{"compound": "INa₂O₆Pr", "space_group": "P2₁/c", "method": "HSE", "remark": "4f levels left out", "calculated band gap [eV]": 4.44}
{"compound": "InOY₃", "space_group": "Pm-3m", "method": "r²SCAN", "shear modulus [GPa]": 51, "Young's modulus [GPa]": 127}